Simulation summary

GB diffusion of Th in fcc Ir, Σ9 (221)[11̄0] symmetric tilt boundary
functional: r²SCAN
remark: this method missed its lab check
migration barrier of the Th_Ir–V_Ir complex in the [11̄0] direction: 3.29 eV
migration barrier of the Th_Ir–V_Ir complex in the [114̄] direction: 4.53 eV